First-principles data

We ran r2SCAN+D3(BJ)-ATM on ZrTi2O6 (#8) (remark: doubtful: it includes the strain energy of another functional's geometry) and found that its ΔEf is -3.44 eV/atom.
We ran r2SCAN+rVV10 on Ga4Si3GeTe4 (#8) and found that its ΔEf is -0.26 eV/atom.
When KZnSO4F (C2/c) is calculated with hybrid DFT (HSE06), the ΔEf is -1.87 eV/atom.
When Ca2Cd2ZnTe5 (#160) is calculated with PET-OMat-S+D3(BJ) (machine-learned potential), the ΔEf is -0.70 eV/atom.
We ran PET-OMat-S (machine-learned potential) on Eu2PdPtGe6 (#38) and found that its ΔEf is -0.63 eV/atom.
When HfWSe4 (#12) is calculated with OFR2 (remark: doubtful: it includes the strain energy of another functional's geometry), the ΔEf is -0.82 eV/atom.
We ran SevenNet-0 (machine-learned potential) on TiFeCoGa (#216) and found that its ΔEf is -0.51 eV/atom.
When InGaTe2 (#156) is calculated with DFT (r2SCAN) (remark: doubtful: it includes the strain energy of another functional's geometry), the ΔEf is -0.43 eV/atom.
We ran DFT-PBEsol on TaZrMo2P4 (#38) and found that its ΔEf is -0.94 eV/atom.
We ran optB86b-vdW on V2Cu5Pd (C222) (remark: not the ground state; doubtful: it includes the strain energy of another functional's geometry) and found that its ΔEf is 0.11 eV/atom.
We ran PET-OMat-S (machine-learned potential) on Mo2CuNi (#25) and found that its ΔEf is 0.12 eV/atom.
When TiW2C2 (Immm) is calculated with r2SCAN+rVV10, the ΔEf is -0.37 eV/atom.
When PtGeS (#198) is calculated with AM05 (remark: doubtful: it includes the strain energy of another functional's geometry), the ΔEf is -0.60 eV/atom.
We ran DFT-PBEsol on PbCd3SSe3 (Pmm2) and found that its ΔEf is -0.48 eV/atom.
We ran SevenNet-l3i5 (machine-learned potential) on Rb2P2SO5 (#44) and found that its ΔEf is -1.89 eV/atom.
When AgInSnSe4 (#82) is calculated with SCAN (remark: doubtful: it includes the strain energy of another functional's geometry), the ΔEf is -0.42 eV/atom.
We ran DFT-PBEsol on AlTiZnGa (#47) and found that its ΔEf is -0.43 eV/atom.
We ran hybrid DFT (HSE06) on ReMo2Se2Te4 (P-6m2) (remark: doubtful: it includes the strain energy of another functional's geometry) and found that its ΔEf is -0.25 eV/atom.
When HgCd3S3Se (#160) is calculated with PET-OMAD-S (machine-learned potential), the ΔEf is -0.50 eV/atom.
We ran DFT-PBEsol on Al2B4N3P3 (#21) and found that its ΔEf is -0.46 eV/atom.
When SnPtS2Se2 (#8) is calculated with rev-vdW-DF2, the ΔEf is -0.43 eV/atom.
We ran DFT-PBEsol on Mg2CdHg4Se7 (#160) and found that its ΔEf is -0.54 eV/atom.
We ran hybrid DFT (HSE06) on Ga2AlAsN2 (#156) (remark: doubtful: it includes the strain energy of another functional's geometry) and found that its ΔEf is -0.36 eV/atom.
We ran DFT (LDA) on KCdF2Br (#123) and found that its ΔEf is -2.10 eV/atom.
When BaMnN3 (Cmcm) is calculated with r2SCAN+rVV10, the ΔEf is -0.70 eV/atom.
We ran BLYP on CoPtSi4 (#123) and found that its ΔEf is -0.23 eV/atom.
We ran r2SCAN+D3(BJ)+SOC on Ga2Al3PSb4 (#160) and found that its ΔEf is -0.27 eV/atom.
When MgSr2Sb2 (#164) is calculated with MS2 (remark: doubtful: it includes the strain energy of another functional's geometry), the ΔEf is -0.70 eV/atom.
When Zr6N2O (#162) is calculated with r2SCAN+rVV10, the ΔEf is -1.62 eV/atom.
When HfScTa2Ga2 (#74) is calculated with optB88-vdW (remark: doubtful: it includes the strain energy of another functional's geometry), the ΔEf is -0.34 eV/atom.
We ran DFT-PBEsol on Hf3Cu2Ag (#35) and found that its ΔEf is -0.13 eV/atom.
When CaNiSi2 (#194) is calculated with MACE-MPA-0 (machine-learned potential), the ΔEf is -0.56 eV/atom.